Simulation summary

## low-density a-InGaZnO4 containing one V_O, ρ = 5.24 g cm⁻³, N = 168 atoms, sample 8
DD-PBE0 results
remark: a learned potential made the glass; not checked against measurements; corrected for the glass's own relaxation
E_c − E(+2/0), lowest-energy site for each charge state: 0.45 eV